Q: What does r2SCAN+rVV10 with HSE06 band edges + a hydrogenic model with r2SCAN's band mass give for an erbium-on-cadmium substitution in cadmium(II) telluride (with chemical potentials relative to the elements of 0 eV for Er and 0 eV for Cd) (remark: the guest's 4f shell is frozen; not checked against measurements)?
A: The formation energy in the 0 charge state with the Fermi level at the valence band maximum is -0.99 eV.

Task: estimate the r2SCAN with HSE06 band edges result for a selenium-on-oxygen substitution in cubic scandium sesquioxide (in the growth that favours it most, with chemical potentials relative to the elements of 0 eV for Se and -3.15 eV for O) (remark: not checked against measurements).
Answer: formation energy in the +3 charge state with the Fermi level at the valence band maximum -2.07 eV, formation energy in the +2 charge state with the Fermi level at the valence band maximum -1.14 eV, formation energy in the 0 charge state with the Fermi level at the valence band maximum 3.09 eV, formation energy in the -2 charge state with the Fermi level at the valence band maximum 13.70 eV and formation energy with the Fermi level at midgap 3.09 eV